Within rMS-RPBEl, Sn5Ge3Si4 in Pm is found to have an electronic density of states near the Fermi level (within about 0.4 eV) of 0.088 states/eV per atom.

The Ti_Ta defect in cubic Tl3TaS4 in No. 217 (sublattice concentration 1/4) was studied in DFT (PBEsol), where its substitutional energy equals 0.66 eV.

rhombohedral ScZrN2 in No. 166 was studied in PET-OMAD-S (machine-learned potential) (remark: without LO-TO splitting), where its highest-frequency Γ mode without LO–TO splitting equals 595 cm^-1.

A (11-20) slab of ruthenium monoboride (~7 Å thick) was studied in DFT (PBEsol), where its electronic density of states near the Fermi level (within about 0.2 eV) equals 0.562 states/eV per atom.

The neutral V_Zn defect (12-fold site) in monoclinic YPd4Zn8 in No. 12 (26 atoms per supercell, pure elements as reference) was studied in hybrid DFT (HSE06) (remark: doubtful: it includes the strain energy of another functional's geometry), where its formation enthalpy equals 1.35 eV.

The neutral V_Sb defect (site 2 of 2) in tetragonal In7P2As2Sb3 in No. 119 (28 atoms per supercell, pure elements as reference) was studied in TM (remark: doubtful: it includes the strain energy of another functional's geometry), where its formation enthalpy equals 2.20 eV.

The Nb_Cu defect in theta-Al2Cu (25% Nb substitution) was studied in MS2, where its electronic density of states near the Fermi level (within about 0.4 eV) equals 0.404 states/eV per atom.

The neutral V_Hf defect in monoclinic ScHf2Co4Si4 in No. 12 (supercell of 33 atoms) was studied in DFT (r2SCAN), where its electronic density of states near the Fermi level (within about 0.4 eV) equals 0.652 states/eV per atom.